Simulation summary

We ran transition-state theory on r2SCAN+rVV10 on a single Cu adatom on Al(111) with Ga in a quarter of its top layer (remark: not checked against measurements; the adatom is metastable, as it's lower once it enters or rearranges the surface; the added element's arrangement is assumed; only a scale, as the barrier is under 3 kT) and found that its rate constant k<sub>hop</sub>(250 °C) per path, easiest direction is 2.8e+11 s⁻¹ and its rate constant k<sub>hop</sub>(400 °C) per path, easiest direction is 4.7e+11 s⁻¹.
When a single Mg atom adsorbed on W(110) is calculated with transition-state theory on RPBE with r2SCAN+rVV10's prefactor (remark: the same calculation in r2SCAN+rVV10 missed its lab check on barriers), the rate constant k<sub>hop</sub>(25 °C) per path, easiest direction is 5.6e+08 s⁻¹, the rate constant k<sub>hop</sub>(100 °C) per path, easiest direction is 3.2e+09 s⁻¹, the rate constant k<sub>hop</sub>(250 °C) per path, easiest direction is 2.3e+10 s⁻¹ and the rate constant k<sub>hop</sub>(400 °C) per path, easiest direction is 6.9e+10 s⁻¹.
When a lone Pt adatom on 3% biaxially compressed Au(111) is calculated with transition-state theory on PBEsol with r2SCAN+rVV10's prefactor (remark: not checked against measurements), the rate constant k<sub>hop</sub>(25 °C) per path, easiest direction is 7.1e+10 s⁻¹.
We ran transition-state theory on PBEsol with r2SCAN+rVV10's prefactor on a lone Ni adatom on 1.5% biaxially compressed Ta(110) (remark: not checked against measurements) and found that its rate constant k<sub>hop</sub>(25 °C) per path, easiest direction is 13000 s⁻¹, its rate constant k<sub>hop</sub>(100 °C) per path, easiest direction is 580000 s⁻¹, its rate constant k<sub>hop</sub>(250 °C) per path, easiest direction is 4.2e+07 s⁻¹ and its rate constant k<sub>hop</sub>(400 °C) per path, easiest direction is 4.5e+08 s⁻¹.
We ran transition-state theory on RPBE with r2SCAN+rVV10's prefactor on a single O atom adsorbed on Ag(110) (remark: the same calculation in r2SCAN+rVV10 missed its lab check on barriers; only a scale, as the barrier is under 3 kT) and found that its rate constant k<sub>hop</sub>(25 °C) per path, easiest direction is 1.1e+11 s⁻¹, its rate constant k<sub>hop</sub>(100 °C) per path, easiest direction is 2e+11 s⁻¹, its rate constant k<sub>hop</sub>(250 °C) per path, easiest direction is 3.9e+11 s⁻¹ and its rate constant k<sub>hop</sub>(400 °C) per path, easiest direction is 5.8e+11 s⁻¹.
When a single Au atom adsorbed on the Ti(0001) surface at a biaxial tensile strain of 3% is calculated with transition-state theory on PBEsol (remark: not checked against measurements; only a scale, as the barrier is under 3 kT), the rate constant k<sub>hop</sub>(250 °C) per path, easiest direction is 1.1e+11 s⁻¹ and the rate constant k<sub>hop</sub>(400 °C) per path, easiest direction is 2e+11 s⁻¹.
We ran transition-state theory on HSE06//r2SCAN+rVV10 with r2SCAN+rVV10's prefactor on a single In adatom on 1L-MoSe<sub>2</sub> (remark: the same calculation in r2SCAN+rVV10 missed its lab check on barriers) and found that its rate constant k<sub>hop</sub>(25 °C) per path, easiest direction is 1.7e+09 s⁻¹, its rate constant k<sub>hop</sub>(100 °C) per path, easiest direction is 7.2e+09 s⁻¹, its rate constant k<sub>hop</sub>(250 °C) per path, easiest direction is 3.6e+10 s⁻¹ and its rate constant k<sub>hop</sub>(400 °C) per path, easiest direction is 8.8e+10 s⁻¹.
We ran transition-state theory on RPBE with r2SCAN+rVV10's prefactor on an individual palladium atom adsorbed on TiN(111) with a full oxygen adlayer continuing the nitrogen sublattice (remark: the same calculation in r2SCAN+rVV10 missed its lab check on barriers; an idealized termination) and found that its rate constant k<sub>hop</sub>(25 °C) per path, easiest direction is 1.4e+10 s⁻¹ and its rate constant k<sub>hop</sub>(100 °C) per path, easiest direction is 3.3e+10 s⁻¹.
We ran transition-state theory on PBEsol on a single Pt atom adsorbed on Rh(111) (remark: the same calculation in r2SCAN+rVV10 missed its lab check on barriers) and found that its rate constant k<sub>hop</sub>(25 °C) per path, easiest direction is 8.8e+08 s⁻¹, its rate constant k<sub>hop</sub>(100 °C) per path, easiest direction is 3.9e+09 s⁻¹, its rate constant k<sub>hop</sub>(250 °C) per path, easiest direction is 2.1e+10 s⁻¹ and its rate constant k<sub>hop</sub>(400 °C) per path, easiest direction is 5.5e+10 s⁻¹.
When a lone Pt adatom on 1.5% biaxially compressed Cu(111) is calculated with transition-state theory on PBEsol with r2SCAN+rVV10's prefactor (remark: not checked against measurements; only a scale, as the barrier is under 3 kT), the rate constant k<sub>hop</sub>(25 °C) per path, easiest direction is 3.6e+11 s⁻¹, the rate constant k<sub>hop</sub>(100 °C) per path, easiest direction is 5.1e+11 s⁻¹, the rate constant k<sub>hop</sub>(250 °C) per path, easiest direction is 7.3e+11 s⁻¹ and the rate constant k<sub>hop</sub>(400 °C) per path, easiest direction is 9e+11 s⁻¹.
We ran transition-state theory on rev-vdW-DF2 with r2SCAN+rVV10's prefactor on a single Rh adatom on monolayer MoTe2 (remark: the same calculation in r2SCAN+rVV10 missed its lab check on barriers) and found that its rate constant k<sub>hop</sub>(25 °C) per path, easiest direction is 0.011 s⁻¹, its rate constant k<sub>hop</sub>(100 °C) per path, easiest direction is 11 s⁻¹, its rate constant k<sub>hop</sub>(250 °C) per path, easiest direction is 27000 s⁻¹ and its rate constant k<sub>hop</sub>(400 °C) per path, easiest direction is 2.1e+06 s⁻¹.
We ran transition-state theory on PBEsol on a single Mg atom adsorbed on Hf(0001) (remark: the same calculation in r2SCAN+rVV10 missed its lab check on barriers) and found that its rate constant k<sub>hop</sub>(25 °C) per path, easiest direction is 8.2e+10 s⁻¹.
When a single Ag adatom on monolayer h-BN under 3% of biaxial tension is calculated with transition-state theory on r2SCAN+rVV10 (remark: this method missed its lab check on barriers; the prefactor is assumed, and may be tenfold off; only a scale, as the barrier is under 3 kT), the rate constant k<sub>hop</sub>(25 °C) per path, easiest direction is 5.7e+12 s⁻¹, the rate constant k<sub>hop</sub>(100 °C) per path, easiest direction is 7.3e+12 s⁻¹, the rate constant k<sub>hop</sub>(250 °C) per path, easiest direction is 1e+13 s⁻¹ and the rate constant k<sub>hop</sub>(400 °C) per path, easiest direction is 1.4e+13 s⁻¹.
We ran transition-state theory on HSE06//r2SCAN+rVV10 with r2SCAN+rVV10's prefactor on a single Ge adatom on monolayer 1T-PtS2 (remark: the same calculation in r2SCAN+rVV10 missed its lab check on barriers; only a scale, as the barrier is under 3 kT) and found that its rate constant k<sub>hop</sub>(100 °C) per path, easiest direction is 1.4e+11 s⁻¹, its rate constant k<sub>hop</sub>(250 °C) per path, easiest direction is 3e+11 s⁻¹ and its rate constant k<sub>hop</sub>(400 °C) per path, easiest direction is 4.7e+11 s⁻¹.
We ran transition-state theory on HSE06//r2SCAN+rVV10 with r2SCAN+rVV10's prefactor on a single S adatom on 1L-WSe<sub>2</sub> (remark: the same calculation in r2SCAN+rVV10 missed its lab check on barriers; assumes that the spin changes freely along the path) and found that its rate constant k<sub>hop</sub>(25 °C) per path, easiest direction is 9.5e-08 s⁻¹, its rate constant k<sub>hop</sub>(100 °C) per path, easiest direction is 0.0011 s⁻¹, its rate constant k<sub>hop</sub>(250 °C) per path, easiest direction is 46 s⁻¹ and its rate constant k<sub>hop</sub>(400 °C) per path, easiest direction is 17000 s⁻¹.
We ran transition-state theory on r2SCAN+rVV10 with PBEsol's prefactor on a single Os atom adsorbed on Pd(111) (remark: this method missed its lab check on barriers; functionals disagree on its spin; the slab's magnetism may be an artefact; only a scale, as the barrier is under 3 kT) and found that its rate constant k<sub>hop</sub>(250 °C) per path, easiest direction is 1.4e+11 s⁻¹ and its rate constant k<sub>hop</sub>(400 °C) per path, easiest direction is 2.7e+11 s⁻¹.
When a single Sn atom adsorbed on Ir(100) is calculated with transition-state theory on PBEsol with r2SCAN+rVV10's prefactor (remark: the same calculation in r2SCAN+rVV10 missed its lab check on barriers), the rate constant k<sub>hop</sub>(25 °C) per path, easiest direction is 0.77 s⁻¹, the rate constant k<sub>hop</sub>(100 °C) per path, easiest direction is 250 s⁻¹, the rate constant k<sub>hop</sub>(250 °C) per path, easiest direction is 190000 s⁻¹ and the rate constant k<sub>hop</sub>(400 °C) per path, easiest direction is 7.3e+06 s⁻¹.
When a single Sn atom adsorbed on clean GaN(10-10) is calculated with transition-state theory on PBEsol with r2SCAN+rVV10's prefactor (remark: the same calculation in r2SCAN+rVV10 missed its lab check on barriers), the rate constant k<sub>hop</sub>(25 °C) per path, easiest direction is 1.1e+06 s⁻¹, the rate constant k<sub>hop</sub>(100 °C) per path, easiest direction is 2.1e+07 s⁻¹, the rate constant k<sub>hop</sub>(250 °C) per path, easiest direction is 5.9e+08 s⁻¹ and the rate constant k<sub>hop</sub>(400 °C) per path, easiest direction is 3.7e+09 s⁻¹.
We ran transition-state theory on PBEsol with r2SCAN+rVV10's prefactor on one Ir adatom on Si(111):F (one F on each surface Si) (remark: the same calculation in r2SCAN+rVV10 missed its lab check on barriers; it lies within the top layers, so is no ordinary adatom; the saddle lies beneath the surface; an idealized termination) and found that its rate constant k<sub>hop</sub>(25 °C) per path, easiest direction is 6.8e+06 s⁻¹, its rate constant k<sub>hop</sub>(100 °C) per path, easiest direction is 8.9e+07 s⁻¹, its rate constant k<sub>hop</sub>(250 °C) per path, easiest direction is 1.7e+09 s⁻¹ and its rate constant k<sub>hop</sub>(400 °C) per path, easiest direction is 8.4e+09 s⁻¹.
We ran transition-state theory on PBEsol with r2SCAN+rVV10's prefactor on a single Ta atom adsorbed on the Mo(110) surface at a biaxial tensile strain of 3% (remark: not checked against measurements) and found that its rate constant k<sub>hop</sub>(25 °C) per path, easiest direction is 190 s⁻¹, its rate constant k<sub>hop</sub>(100 °C) per path, easiest direction is 18000 s⁻¹, its rate constant k<sub>hop</sub>(250 °C) per path, easiest direction is 3.3e+06 s⁻¹ and its rate constant k<sub>hop</sub>(400 °C) per path, easiest direction is 5.9e+07 s⁻¹.
We ran transition-state theory on r2SCAN+rVV10 with PBEsol's prefactor on a lone Mo adatom on the Mg-alloyed Ru(0001) surface, with Mg in 25% of top-layer sites (remark: not checked against measurements; the program warned about an electronic state; the slab's magnetism may be an artefact; the added element's arrangement is assumed) and found that its rate constant k<sub>hop</sub>(25 °C) per path, easiest direction is 4.9e-29 s⁻¹ and its rate constant k<sub>hop</sub>(100 °C) per path, easiest direction is 8.3e-21 s⁻¹.
When a single Pb atom adsorbed on Os(0001) is calculated with transition-state theory on PBEsol with r2SCAN+rVV10's prefactor (remark: the same calculation in r2SCAN+rVV10 missed its lab check on barriers; only a scale, as the barrier is under 3 kT), the rate constant k<sub>hop</sub>(25 °C) per path, easiest direction is 5.9e+10 s⁻¹, the rate constant k<sub>hop</sub>(100 °C) per path, easiest direction is 9.8e+10 s⁻¹, the rate constant k<sub>hop</sub>(250 °C) per path, easiest direction is 1.7e+11 s⁻¹ and the rate constant k<sub>hop</sub>(400 °C) per path, easiest direction is 2.4e+11 s⁻¹.
When a single Ir atom adsorbed on Pt(111) is calculated with transition-state theory on r2SCAN+rVV10 (remark: this method missed its lab check on barriers), the rate constant k<sub>hop</sub>(25 °C) per path, easiest direction is 1.5e+06 s⁻¹, the rate constant k<sub>hop</sub>(100 °C) per path, easiest direction is 2.7e+07 s⁻¹, the rate constant k<sub>hop</sub>(250 °C) per path, easiest direction is 7.7e+08 s⁻¹ and the rate constant k<sub>hop</sub>(400 °C) per path, easiest direction is 4.9e+09 s⁻¹.